InGaSSe (R3m) by rev-vdW-DF2 (remark: doubtful: it includes the strain energy of another functional's geometry) → formation energy -0.56 eV/atom
GeSiN₂O (P2₁) by PBEsol → formation energy -1.21 eV/atom
VMoN₂ (P3̄m1) by SevenNet-l3i5 (machine-learned potential) → formation energy -0.76 eV/atom
rock-salt TiN (Fm-3m) by BLYP (remark: doubtful: it includes the strain energy of another functional's geometry) → formation energy -1.63 eV/atom; vs experimental value: formation enthalpy -80.5 kcal/mol (face-centred cubic)
TaMoN₂ (P3̄m1) by PET-OMat-S (machine-learned potential) → formation energy -0.72 eV/atom
fluorite-type AuGa₂ by PBE+D3 (remark: doubtful: it includes the strain energy of another functional's geometry) → formation energy -0.24 eV/atom
ordered AgPTe₂.₅S₀.₅ (C2) by PBE+D3 → formation energy 0.02 eV/atom
HAlO2 (Cmc21), sheet, 1 layer by PBE+D3(BJ) → formation energy -2.25 eV/atom
InGaS₃ (C2/m) by PBEsol → formation energy -0.62 eV/atom
BaRh₂AsP (I4mm) by PW91 (remark: doubtful: it includes the strain energy of another functional's geometry) → formation energy -0.91 eV/atom
In₆As₃Sb₂P (P31m) by PBEsol → formation energy -0.14 eV/atom
TiSnTe4 (Imma) by PET-OMAD-S (machine-learned potential) → formation energy -0.38 eV/atom
Cd₃Hg₃S₃Te₂Se (P31m) by PET-OMAD-S (machine-learned potential) → formation energy -0.30 eV/atom
W2GeSi3 (Amm2) by PBE → formation energy -0.21 eV/atom
Ga₄PN₃ (P4̄3m) by PBE → formation energy -0.25 eV/atom
Ag₄Pb₂HfSnSe₈ (C2) by SevenNet-l3i5 (machine-learned potential) → formation energy -0.44 eV/atom
NbWTe₄ (P6̄m2) by rev-vdW-DF2 → formation energy -0.24 eV/atom
Ca₆SiCO₂ (Fm3̄m) by LDA → formation energy -1.28 eV/atom
Fe7Co5Pt2 (Cmmm) by optB88-vdW (remark: doubtful: it includes the strain energy of another functional's geometry) → formation energy -0.02 eV/atom
ordered Sn₀.₅Ge₀.₅Bi₂Te₄ (C2/m) by vdW-DF-C09 (remark: doubtful: it includes the strain energy of another functional's geometry) → formation energy -0.23 eV/atom
antifluorite dimagnesium stannide (Fm3̄m) by RPBE (remark: doubtful: it includes the strain energy of another functional's geometry) → formation energy -0.15 eV/atom; vs experimental value: formation enthalpy -0.2645 eV/atom
InBPAs (P3m1) by PET-OMat-S (machine-learned potential) → formation energy 0.14 eV/atom
ZrHfCN (I4̄m2) by PET-OMAD-S (machine-learned potential) → formation energy -1.54 eV/atom
vacancy-ordered double perovskite cesium chlorostannate by r2SCAN → formation energy -1.78 eV/atom